Crystal  Space group  Case  Method  Remark  Result
orthorhombic YScAu6(010) slab  Pmm2, no. 25  outermost layer half a plane of ScAu, subsurface 2 Au  r2SCAN meta-GGA  -  work function 3.99 eV
orthorhombic Dy2OS2  Pnma, no. 62  Mg_Dy defect, multiplicity 4, Wyckoff letter c, fractional position 0.16, 0.25, 0.76  DD-RSH-CAM  further charges may be stable; 4f levels left out  (0/−1) CTL above the VBM 0.60 eV; (0/−1) CTL below the CBM 3.00 eV
tetragonal BaAl2Te4  P4/nbm, no. 125  hole trapped by its own lattice distortion  r2SCAN+rVV10  no self-trapped carrier was found  E_trap 0.00 eV
orthorhombic YVO4  Cmcm, no. 63  Co_Y defect  r2SCAN with HSE06 band edges  -  no. of unpaired electrons for defect charge +2 2; no. of unpaired electrons for defect charge 0 4; no. of unpaired electrons for defect charge -1 3; no. of unpaired electrons for defect charge -2 2
zinc-blende ZnS  -  Cl_S-Al_Zn associate  HSE06 hybrid DFT  Al_Zn–Cl_S(+2) is lower with its parts further apart  complex binding energy for Fermi energy at the valence band edge (isolated defects minus complex) -0.68 eV; complex binding energy for Fermi energy at mid-gap (isolated defects minus complex) -0.68 eV
triclinic Mo2NCl7(10-1) slab  P-1, no. 2  outermost layer half a plane of N, subsurface 2 Cl, 2 Cl, MoCl2, Mo, 2 Cl, Mo, MoCl2, 2 Cl, 2 Cl, 2 N, 2 Cl, 2 Cl, MoCl2 and Mo  r2SCAN+U+rVV10  -  outward shift δz of outer N atoms with respect to mid-slab -0.07 angstrom
hexagonal LaMgGa(10-10) slab  P-62m, no. 189  outermost layer La, subsurface Ga  r2SCAN meta-GGA  -  mean tensile surface stress (τ11 + τ22)/2 1.0 N/m
tetragonal Zr3Te2  I4/mmm, no. 139  -  r2SCAN+rVV10  -  formation energy per atom -0.85 eV per atom
orthorhombic BiInS3  Pnma, no. 62  S_Bi defect  r2SCAN+rVV10 with HSE06 band edges  further charges may be stable  luminescence band width at 300 K for capture of a hole by the defect with charge -1 0.34 eV
cubic Ba2CaMoO6  Fm-3m, no. 225  paired Ba-on-Ca and Ca-on-Ba antisites, charge: 0  r2SCAN meta-GGA  -  swap energy ΔE_swap for two nearby atoms 2.89 eV
SnS  Cmc21  -  r2SCAN+rVV10  -  shortest Sn–S distance 2.61 angstrom
Ba2Si  Pnma  (101) surface, ending in BaSi over Ba  r2SCAN meta-GGA  -  mean tensile surface stress (τ11 + τ22)/2 0.3 N/m
orthorhombic HgCd2Te2Se(100) slab  Cmc21, no. 36  outermost layer Te, subsurface Cd  r2SCAN+rVV10  -  outward shift δz of outer Te atoms with respect to mid-slab 0.24 angstrom
CdZnS (75% Cd)  P63mc, no. 186  random mixed crystal  HSE06 hybrid DFT  -  calculated band gap with SOC 2.42 eV; calculated bandgap bowing coefficient b 0.61 eV
trigonal LaPdSbO6  P312, no. 149  H_i defect, Δμ from equilibrium with the host's decomposition products  r2SCAN with HSE06 band edges  -  E_form (EF at midgap) 0.36 eV
monoclinic BaW2TeO9  P21, no. 4  V_O defect, at (0.21, 0.68, 0.06), Wyckoff 2a  DD-RSH-CAM  -  (+2/+1) CTL above the VBM 3.92 eV; (+2/+1) CTL below the CBM 1.85 eV; (+1/0) CTL above the VBM 4.42 eV; (+1/0) CTL below the CBM 1.35 eV; (0/−1) CTL above the VBM 4.73 eV; (0/−1) CTL below the CBM 1.04 eV